Computed values

compound, system, method, remark, result
non-crystalline Al2O3 with 7.2 surface OH groups per square nanometer, "reaction OH* + CF3C2H4SH → C3H4F3S* + H2O, 1.11 nm² supercell, gas pressure 10 Pa", transition-state theory on rev-vdW-DF2//r2SCAN+rVV10, this method missed its lab check on sticking probabilities; a lower path may exist; one patch of a glass that a learned potential made; the slab has a lower form, Arrhenius activation energy of the reaction from the adsorbed state (250 °C) 0.91 eV; log10 of the rate constant of the reaction from the adsorbed state in s⁻¹ (250 °C) 3.3; log10 of the reverse rate constant in s⁻¹ (250 °C) 4.0; log10 of the reaction probability per collision (250 °C) -7.7
non-crystalline SiO2 with 4.1 surface OH groups per square nanometer, "reaction OH* + BuPO3H2 → O2P(OH)Bu* + H2O (BuPO3H2 = butylphosphonic acid), 1.45 nm² supercell, gas pressure 10 Pa", transition-state theory on HSE06-D3(BJ)//r2SCAN+rVV10, r2SCAN+rVV10 missed its lab check on sticking probabilities; one patch of a glass that a learned potential made; the slab has a lower form, Arrhenius activation energy of the reaction from the adsorbed state (250 °C) 1.06 eV; log10 of the rate constant of the reaction from the adsorbed state in s⁻¹ (250 °C) 1.9; log10 of the reverse rate constant in s⁻¹ (250 °C) 4.0; log10 of the reaction probability per collision (250 °C) -3.2
amorphous Si3N4 with 4.3 NH2 and 4.3 NH per nm², "reaction RuCpEt(CO)2 → RuC9H10O2* (in which the surface's Si-N bond parts; RuCpEt(CO)2 = dicarbonyl(cyclopentadienyl)(ethyl)ruthenium), 1.16 nm² cell, gas at 10 Pa", transition-state theory on ωB97M-V//r2SCAN+rVV10, r2SCAN+rVV10 missed its lab check on sticking probabilities; its edge-sharing tetrahedra may be unusually reactive; one patch of a glass that a learned potential made; the slab has a lower form, "Arrhenius activation energy of the reaction from the adsorbed state (250 °C) 1.28 eV; log10 of the rate constant of the reaction from the adsorbed state in s⁻¹ (250 °C) -1.3; log10 of the reverse rate constant in s⁻¹ (250 °C) 0.7; log10 of the forward rate per site in s⁻¹, ignoring the reverse reaction (250 °C) -7.5"
bare Ru(0001) surface, "reaction HfI4 → HfI3* + I* at a full inhibitor layer of acetic acid (bound by AcOH → C2H3O2* + ½ H2; 7.6 per nm²), less one molecule per cell,, 1.57 nm² supercell, gas pressure 10 Pa", transition-state theory on rev-vdW-DF2//r2SCAN+rVV10, "not checked against measurements; from a constrained structure, not a true saddle; the top may be a constrained point on the way into the layer; with estimated vibrations", Arrhenius activation energy of the reaction from the adsorbed state (250 °C) 0.76 eV; log10 of the rate constant of the reaction from the adsorbed state in s⁻¹ (250 °C) 6.1; log10 of the reverse rate constant in s⁻¹ (250 °C) -7.3; log10 of the reaction probability per collision (250 °C) -8.9
amorphous HfO2 with 6.7 OH per nm², "reaction O-H* + Hf(MeCp)2Me(OMe) → O-Hf(MeCp)2Me* + MeOH (Hf(MeCp)2Me(OMe) = methoxo(methyl)bis(methylcyclopentadienyl)hafnium) at a full inhibitor layer of acetic acid (bound by AcOH + OH* → C2H3O2* + H2O; 6.7 per nm²), less one molecule per cell,, 1.19 nm² cell, gas at 10 Pa", transition-state theory on r2SCAN+rVV10, "not checked against measurements; a surface atom is drawn up, over an unknown barrier; an unconfirmed saddle; one patch of a glass that a learned potential made; with estimated vibrations", Arrhenius activation energy of the reaction from the adsorbed state (250 °C) 1.35 eV; log10 of the prefactor of the reaction from the adsorbed state in s⁻¹ (250 °C) 10.8; log10 of the rate constant of the reaction from the adsorbed state in s⁻¹ (250 °C) -2.2; log10 of the reverse rate constant in s⁻¹ (250 °C) 7.5; log10 of the reaction probability per collision (250 °C) -14.9
bare TiN(100), "reaction Ru(tmm)(CO)3 → Ru(tmm)(CO)2* + CO* (Ru(tmm)(CO)3 = tricarbonyl(trimethylenemethane)ruthenium) at a full inhibitor layer of ethanol (bound by EtOH → C2H5O* + ½ H2; 6.7 per nm²), 1.78 nm² cell, gas at 10 Pa", transition-state theory on rev-vdW-DF2//r2SCAN+rVV10, not checked against measurements; its electronic state is in doubt; with estimated vibrations, "Arrhenius activation energy of the reaction from the adsorbed state (250 °C) 2.43 eV; log10 of the rate constant of the reaction from the adsorbed state in s⁻¹ (250 °C) -12.1; log10 of the forward rate per site in s⁻¹, ignoring the reverse reaction (250 °C) -23.2"
bare W(110) surface, "reaction Ru(EtCp)2 → C14H17Ru* + H* (by C-H scission; Ru(EtCp)2 = bis(ethylcyclopentadienyl)ruthenium) at a full inhibitor layer of bis(dimethylamino)dimethylsilane (bound by SiMe2(NMe2)2 → SiC4H12N* + C2H6N*; 1.3 per nm²), 1.48 nm² supercell, gas pressure 10 Pa", transition-state theory on optB88-vdW//r2SCAN+rVV10, "not checked against measurements; an unconfirmed saddle; the inhibitors move aside, over an unknown barrier; with estimated vibrations", Arrhenius activation energy of the reaction from the adsorbed state (250 °C) 1.25 eV; log10 of the rate constant of the reaction from the adsorbed state in s⁻¹ (250 °C) 0.6; log10 of the reverse rate constant in s⁻¹ (250 °C) 4.9; log10 of the reaction probability per collision (250 °C) -10.0